Simulation summary

| formula | space group | method | remark | magnetic moment per atom [Bohr magnetons per atom] |
|---|---|---|---|---|
| CuNi2(HPO4)2(OH)2 | P2_1/c | r2SCAN | - | 0.0 |
| KCuNiF6 | P4/nmm | r2SCAN | the magnetic order is undecided | 0.0 |
| Na2CdSe2 | P-4m2 | r2SCAN+rVV10 | - | 0.0 |
| LuPtIn | P-62m | r2SCAN | - | 0.0 |
| Nb2WAu2 | P4/nmm | r2SCAN | - | 0.0 |
| Ba3Ir4Cd4 | I-43m | r2SCAN | - | 0.0 |
| potassium iodide | P6_3/mmc | PBE | - | 0.0 |
| RbFeO(SO4) | Pna2_1 | r2SCAN | - | 0.0 |